- amorphous SiO₂ surface with OH at an areal density of 4.1 nm⁻², surface O atom (bonded to Si, and to Hf of the adsorbate; level with the adsorbate-free surface's top heavy atom) beside the adsorbed product of the step O-H* + HfCl4 → O-HfCl3* + HCl, coverage = 0.69/nm2: HSE06 ΔSCF on r2SCAN+rVV10 geometries (remark: its lab check passed, but had no case like this; one small patch, and a learned potential made the glass; the surface is metastable, as it has a lower form; the product may have lower forms) core-level O 1s binding energy (from the vacuum level of the adsorbate-free surface, calibrated to one measured line) 537.10 eV, core-level O 1s binding-energy shift (relative to the substrate's own line) -1.07 eV
- hydroxylated monoclinic HfO2(-111), with 2.3 terminal OH and 2.3 bridging OH per nm², surface O atom (bonded to 2 Hf, and to Hf of the adsorbate; 0.6 Å below the adsorbate-free surface's top heavy atom; one of 2 alike) beside the adsorbed product of the step O-H* + (O)2Hf(C5H5)(NMe2)* → (O)3Hf(C5H5)* + HNMe2 (earlier: HfCp(NMe2)3 binds at O-H and loses NMe2 as HNMe2, then the grafted group loses NMe2 as HNMe2 to another O-H), coverage 0.76 per nm²: PBEsol ΔSCF on r2SCAN+rVV10 geometries (remark: its lab check passed, but had no case like this; the product may have lower forms) core-level O 1s binding energy (from the vacuum level of the adsorbate-free surface, calibrated to one measured line) 535.77 eV, core-level O 1s binding-energy shift (relative to the substrate's own line) 0.43 eV
- clean α-Al₂O₃(0001), surface O atom (bonded to 2 Al, and to Si of the adsorbate; 0.2 Å above the adsorbate-free surface's top heavy atom) beside intact adsorbed SiH2I2, coverage = 0.73/nm2: PBEsol ΔSCF on r2SCAN+rVV10 geometries (remark: its lab check passed, but had no case like this; at best metastable, as a reacted form is lower) core-level O 1s binding energy (from the vacuum level of the adsorbate-free surface, calibrated to one measured line) 537.30 eV, core-level O 1s binding-energy shift (relative to the substrate's own line) 1.84 eV